First-principles data

compound	case	method	remark	energy of the transition state relative to the neutral dangling bond alone and H2O in the gas [eV]
unsaturated bond on a Si atom bonded to three C atoms, close to the interface of SiO2 on the polar faces of 4H-SiC, model 3	0.6 Å into the 4H-SiC from interface 1, the Si face, (0001), of 4H-SiC against SiO2, total charge 0, reaction: Si• + H2O → Si-OH + H	HISS	one path at one site in one model; the released atom ends up bonded, not free; the top is that of the reactants' approach, before the bond breaks; not checked against measurements	0.18
Ge DB backed by three Ge atoms near the Ge(001)/SiO2 interface	1.1 Å into the Ge from interface 2, total charge 0, reaction: Ge• + H2O → Ge-OH + H	HISS	one path at one site in one model; the released atom ends up bonded, not free; a higher saddle may be missing; not checked against measurements	1.52